First-principles data

Formula	System	Method	Remark	Trap energy E_T − E_V for the +1/0 transition, with E_V of 4H-SiC [eV]
interstitial C near the interface of SiO2 on 4H-SiC(11-20)	4.6 Å into the amorphous SiO2 from interface 2, bonded to 1 O + 1 Si at charge +2, bonded to 1 O + 2 Si at charge -2	r2SCAN	one site in one model; a metastable level in HSE06; includes a wider rearrangement of the stack; the same calculation in HSE06 missed its lab check	0.10